First-principles data

formula  symmetry  case  functional  remark  result
B2 ZrRu  Pm-3m  neutral H interstitial, 32-atom cell, Zr-rich  PBEsol  -  defect formation energy 0.04 eV
CdZnO2 (11-20)  P3m1, No. 156  10.1 Å thick film  rev-vdW-DF2  doubtful: it includes the strain energy of another functional's geometry  surface energy 0.82 J/m²